Computed values

Within r2SCAN, NaPrO2 in No. 141 is found to have a modulus of the oxygen nuclear quadrupole coupling e²Qq/h of 1.15 MHz and a frequency of the uppermost O NQR line of 0.314 MHz.
Sc2Ti2Ge2C in No. 139 was studied in r2SCAN, where its modulus of the titanium nuclear quadrupole coupling e²Qq/h equals 77.8 MHz, its frequency of the uppermost Ti NQR line equals 16.7 MHz, its main component V_zz of the EFG tensor at Ge equals -2.93 ×10²¹ V/m², its EFG asymmetry parameter η at the Ge site equals 0.00, its modulus of the germanium nuclear quadrupole coupling e²Qq/h equals 13.9 MHz and its frequency of the uppermost Ge NQR line equals 2.32 MHz.
ScMg2Zn3 in No. 123 was studied in r2SCAN, where its modulus of the magnesium nuclear quadrupole coupling e²Qq/h equals 0.553 MHz and its frequency of the uppermost Mg NQR line equals 0.166 MHz.
Y3PdGa3Ge2 in No. 189 was studied in r2SCAN, where its modulus of the germanium nuclear quadrupole coupling e²Qq/h equals 58.6 MHz and its frequency of the uppermost Ge NQR line equals 9.77 MHz.
Zr3Nb2Ge3 in No. 193 was studied in r2SCAN, where its modulus of the niobium nuclear quadrupole coupling e²Qq/h equals 34.0 MHz, its frequency of the uppermost Nb NQR line equals 5.67 MHz, its main component V_zz of the EFG tensor at Ge equals 6.36 ×10²¹ V/m², its EFG asymmetry parameter η at the Ge site equals 0.34, its modulus of the germanium nuclear quadrupole coupling e²Qq/h equals 30.1 MHz and its frequency of the uppermost Ge NQR line equals 4.98 MHz.
Within r2SCAN+rVV10, LaSbTe in I4/mmm is found to have a modulus of the antimony nuclear quadrupole coupling e²Qq/h of 623 MHz, a frequency of the uppermost Sb NQR line of 185 MHz, a main component V_zz of the EFG tensor at Te of -2.98 ×10²¹ V/m² and an EFG asymmetry parameter η at the Te site of 0.00.
Within r2SCAN, PdPt6Sb in No. 123 is found to have a modulus of the antimony nuclear quadrupole coupling e²Qq/h of 35.5 MHz and a frequency of the uppermost Sb NQR line of 10.7 MHz.
Within r2SCAN+rVV10, Cs3LaBi2S6 in C2/m is found to have a modulus of the bismuth nuclear quadrupole coupling e²Qq/h of 10.2 MHz and a frequency of the uppermost Bi NQR line of 1.69 MHz.
Within r2SCAN, RbSc(CO3)2 in No. 15 is found to have a modulus of the scandium nuclear quadrupole coupling e²Qq/h of 8.87 MHz, a frequency of the uppermost Sc NQR line of 1.88 MHz, a main component V_zz of the EFG tensor at C of 2.88 ×10²¹ V/m² and an EFG asymmetry parameter η at the C site of 0.06.
Ti2VGaC in No. 123 was studied in r2SCAN, where its modulus of the vanadium nuclear quadrupole coupling e²Qq/h equals 18.0 MHz, its frequency of the uppermost V NQR line equals 3.85 MHz, its main component V_zz of the EFG tensor at Ga equals -0.47 ×10²¹ V/m², its EFG asymmetry parameter η at the Ga site equals 0.00, its modulus of the gallium nuclear quadrupole coupling e²Qq/h equals 1.95 MHz and its frequency of the uppermost Ga NQR line equals 0.975 MHz.
Rb2ZrSeS2 in No. 63 was studied in r2SCAN+rVV10, where its modulus of the zirconium nuclear quadrupole coupling e²Qq/h equals 24.3 MHz, its frequency of the uppermost Zr NQR line equals 7.07 MHz, its main component V_zz of the EFG tensor at Se equals -3.62 ×10²¹ V/m², its EFG asymmetry parameter η at the Se site equals 0.12, its main component V_zz of the EFG tensor at S equals -0.27 ×10²¹ V/m² and its EFG asymmetry parameter η at the S site equals 0.20.
MgPd5Ga2 in No. 139 was studied in r2SCAN, where its modulus of the gallium nuclear quadrupole coupling e²Qq/h equals 0.583 MHz and its frequency of the uppermost Ga NQR line equals 0.295 MHz.
Within r2SCAN+U, ZnMn2O4 in I41/amd is found to have a modulus of the manganese nuclear quadrupole coupling e²Qq/h of 13.7 MHz, a frequency of the uppermost Mn NQR line of 4.01 MHz, a main component V_zz of the EFG tensor at O of -3.62 ×10²¹ V/m², an EFG asymmetry parameter η at the O site of 0.57, a modulus of the oxygen nuclear quadrupole coupling e²Qq/h of 2.24 MHz and a frequency of the uppermost O NQR line of 0.637 MHz.
Within r2SCAN, KSc2InS4 in No. 187 is found to have a modulus of the scandium nuclear quadrupole coupling e²Qq/h of 1.97 MHz, a frequency of the uppermost Sc NQR line of 0.423 MHz, a main component V_zz of the EFG tensor at In of -2.89 ×10²¹ V/m², an EFG asymmetry parameter η at the In site of 0.00, a modulus of the indium nuclear quadrupole coupling e²Qq/h of 53.9 MHz and a frequency of the uppermost In NQR line of 8.98 MHz.
Within r2SCAN+rVV10, MgGaAlTe4 in I-4 is found to have a modulus of the gallium nuclear quadrupole coupling e²Qq/h of 1.86 MHz, a frequency of the uppermost Ga NQR line of 0.928 MHz, a main component V_zz of the EFG tensor at Al of 0.43 ×10²¹ V/m², an EFG asymmetry parameter η at the Al site of 0.00, a modulus of the aluminum nuclear quadrupole coupling e²Qq/h of 1.52 MHz and a frequency of the uppermost Al NQR line of 0.456 MHz.
Within r2SCAN+rVV10, NaInSn2Br6 in P1 is found to have a modulus of the indium nuclear quadrupole coupling e²Qq/h of 41.8 MHz and a frequency of the uppermost In NQR line of 6.71 MHz.